Calculated properties

compound, space group, functional, remark, alloy formation enthalpy from the Pnma parent compounds TiCoSi and TiNiSi [meV/atom]
Ni3CoTi4Si4, Pm, OFR2, doubtful: it includes the strain energy of another functional's geometry, 4.470